First-principles data

Q: What does DFT (PBEsol) give for fluorite-type silicon(IV) oxide?
A: The energy relative to the Pa-3 structure is 711.1 meV/atom.

Task: estimate the PET-OMat-S (machine-learned potential) result for ZrTiSi (I4/mmm).
Answer: shear modulus (Hill average) 65.34 GPa, Young's modulus (Hill average) 167.0 GPa, elastic constant C11 174.0 GPa, elastic constant C12 116.8 GPa, elastic constant C13 74.35 GPa and elastic constant C33 249.2 GPa

Task: estimate the DFT (r2SCAN) result for orthorhombic Co5In6Ni (Cmmm, #65).
Answer: net moment 0.40 μB per atom

Q: What does DFT (r2SCAN) give for trigonal InNbSiTa (P-3m1, #164) (remark: without LO-TO splitting)?
A: The top optical phonon is 446 cm⁻¹.

Q: What does DFT (PBEsol) give for rhombohedral Au2CZr2 (R-3m, #166)?
A: The bulk modulus is 148 GPa.

Task: estimate the hybrid DFT (HSE06) result for hexagonal Hf5Si3 (P63/mcm, #193) (at the lattice parameters of Ti5Si3).
Answer: theoretical band gap 0.00 eV

Task: estimate the WC result for rhombohedral B6Ta2W (R-3m, #166) (+2% strain along the [11-20] axis, no transverse cell relaxation).
Answer: density of states within about 0.2 eV of the Fermi level 0.377 states/eV per atom

Q: What does MACE-MPA-0 (machine-learned potential) give for monoclinic Ba2SrTe4Y (P2/m, #10)?
A: The lowest optical phonon at the zone centre (negative if imaginary) is 49.77 cm⁻¹.

Task: estimate the r2SCAN+SOC result for cubic Mg6W (Fm-3m, #225).
Answer: density of states within about 0.2 eV of the Fermi level 0.910 states/eV per atom

Q: What does DFT (PBEsol) give for monoclinic Ag4Au2Mn2Pd3 (C2/m, #12) (AFM, alternating (001) planes)?
A: The volume is 15.6 Å³ per atom.

Task: estimate the DFT (PBEsol) result for tetragonal GeO4V (I41md, #109).
Answer: volume 9.6 Å³ per atom

Q: What does OFR2 give for C16 Al2Cu (-2.25% strain along the [100] axis, no transverse cell relaxation)?
A: The density of states within about 0.2 eV of the Fermi level is 0.333 states/eV per atom.

Q: What does DFT (r2SCAN) give for rhombohedral Ag2MnO6S (R3, #146)?
A: The onset of strong absorption (10 per μm) is 2.235 eV, the reflectance at 589 nm is 26.66 %, the refractive index at 589 nm is 3.110, the extinction coefficient at 589 nm is 0.265, the refractive index at 193 nm is 1.770 and the extinction coefficient at 193 nm is 1.098.

Q: What does r2SCANh give for orthorhombic AuRbTe2Zn (Cmme, #67) (+2.4% (010) biaxial strain)?
A: The theoretical smallest direct gap is 2.554 eV.

Task: estimate the DFT (r2SCAN) result for Mo4Ru6CoNi (Cm) (-0.75% uniaxial strain along [001]).
Answer: longest distance from Ru to its first shell of neighbours 2.742 Å and mean transverse strain 0.250 %

Q: What does hybrid DFT (HSE06) give for trigonal Pt3Si3Ti2Zr (P3m1, #156) (-1% (0001) biaxial strain)?
A: The lattice constant a is 4.146 Å, the lattice constant c is 10.37 Å, the density is 9.211 g/cm³, the mean distance to the nearest neighbour is 2.527 Å, the shortest distance from Ti to its first shell of neighbours is 2.501 Å and the longest distance from Ti to its first shell of neighbours is 2.544 Å.

Q: What does hybrid DFT (HSE06) give for monoclinic BrN3Pb (P21/m, #11)?
A: The theoretical band gap is 3.90 eV.

Task: estimate the DFT (PBEsol) result for monoclinic Al3AsInP2Sb (Cm, #8).
Answer: hole mass (harmonic mean over directions) 0.225 m_e

Task: estimate the HSE06+D3(BJ) result for InGa5Te3Se3 (Cm).
Answer: theoretical band gap 1.69 eV

Task: estimate the hybrid DFT (HSE06) result for CeAu2Si2 (I4/mmm).
Answer: theoretical band gap 0.00 eV
In the lab, it shows a band gap of 0 eV (a metal, no gap).

Task: estimate the GW (G0W0@r2SCAN) result for monoclinic As2Ba3In2P2 (Cm, #8) (+1.5% (001) biaxial strain).
Answer: theoretical smallest direct gap 1.095 eV

Q: What does DFT (r2SCAN) give for tetragonal Rh2W (I4/mmm, #139)?
A: The elastic constant C13 is 188.2 GPa, the elastic constant C33 is 455.7 GPa, the elastic constant C44 is 161.1 GPa, the Poisson's ratio (Hill average) is 0.290, the longitudinal speed of sound in a polycrystal is 5.574 km/s and the transverse speed of sound in a polycrystal is 3.034 km/s.

Q: What does WC give for RbKHgSb (P-6m2) (remark: doubtful: it includes the strain energy of another functional's geometry)?
A: The energy of formation is -0.32 eV per atom.

Task: estimate the SCAN result for monoclinic AsMgPSi (Cc, #9) (ordered P1 structure with 67% unlike-atom pairs).
Answer: energy relative to the I212121 order -2.715 meV/atom